{"compound": "cubic magnesia (MgO)", "space_group": "Fm-3m", "system": "vacancy on the O sublattice complexed with a N-on-O substitution (V(O)–N(O)), charge 0, spin 1/2, about C2v symmetry, nucleus: Mg with 5 O at 2.02 to 2.10 Å, 3.12 Å from the atom with the most spin, mean of 2 alike", "method": "DD-PBE0 on HSE06 geometries", "magnesium-25 quadrupole coupling constant eQV_zz/h [MHz]": 6.18, "net spin within the atom's Voronoi cell [electrons]": 0.126}